First-principles data

cubic BaMg3O4 (No. 221) | r²SCAN (remark: doubtful: the cell and its end members may not have kept one structure) | mixing enthalpy with respect to Fm-3m MgO and Fm-3m BaO: 727.5 meV per atom